Computed values

compound  symmetry  case  method  remark  result
monoclinic ordered Zr0.5Ti1.5Pd2InSb  C2, monoclinic  -  HSE12  -  calculated band gap 0.8 eV
monoclinic vanadium tin selenide V2Sn3Se10  C2/m, monoclinic  freestanding sheet, 1 layer  rVV10  -  calculated band gap 0.0 eV
tetragonal intermetallic YScRhPt  P4mm, tetragonal  (110) surface plane, 11.7 Å film  DFT (LDA)  doubtful  density of states within about 0.2 eV of the Fermi level 0.551 states/eV per atom
trigonal palladium thallium fluoride PdTl2F6  P-3m1, trigonal  (10-10) surface plane, 10.2 Å film  DFT (PBEsol)  -  surface energy 0.1 J/m²
Tl2SnFCl5  I4mm  -  DFT (PBEsol)  -  electron effective mass 0.49 electron masses
hexagonal intermetallic Zr2Sn  P6_3/mmc, hexagonal  (10-10) surface plane, 8.7 Å film  DFT (r2SCAN)  -  density of states within about 0.2 eV of the Fermi level 0.859 states/eV per atom
monoclinic Ni3Sb2As2  P2_1/c, monoclinic  -  hybrid DFT (HSE06)  doubtful: it includes the strain energy of another functional's geometry  formation energy -0.3 eV per atom
cubic magnesium rhodium cobalt silicide MgRhCoSi  F-43m, cubic  (110) surface plane, 6.2 Å film  vdW-DF3-opt2  -  work function 4.5 eV
triclinic intermetallic MnAu2Ag6  P-1, triclinic  -  HISS  -  magnetic moment 0.5 μB per atom
tetragonal intermetallic Zn3Al  I4/mmm, tetragonal  V_Al⁰ center, 32-atom cell, Zn-rich  BEEF-vdW  doubtful: it includes the strain energy of another functional's geometry  formation energy 0.3 eV
tetragonal intermetallic HfCu2  I4/mmm, tetragonal  (110) surface plane, 4.6 Å film  DFT (LDA)  -  calculated band gap 0.0 eV
monoclinic Zr3S2Se4  C2/m, monoclinic  freestanding sheet, 2 layers  HSE06+D3(BJ)  -  ionization energy 6.3 eV